Calculated properties

As measured, unstrained InAs0.4Sb0.6 (alloy, F-43m) has an optical gap of 0.1 eV (298 K, approximate composition of gap minimum; may be raised by Moss-Burstein shift, optical absorption). rhombohedral ordered InAs0.4Sb0.6 (space group R3m) ((11-20) biaxial strain, ε = +0.75%) was studied in HSE, where its computed band-gap energy equals 0.0 eV.

As measured, SiC (4H, P63mc) has a band gap of 3.26 eV (indirect). Within B3LYP, orthorhombic silicon carbide (space group Imm2) is found to have a computed band-gap energy of 1.8 eV.

Within MS2, trigonal Li3YSc2S3Te3 (space group P31m) is found to have an alloy formation enthalpy from the P3m1 parent compounds LiYSTe and LiScSTe of 4.662 meV atom⁻¹.

Within r²SCAN, Pb2BiNbO6 (space group C2/m) is found to have a ΔHf of -1.9 eV/atom.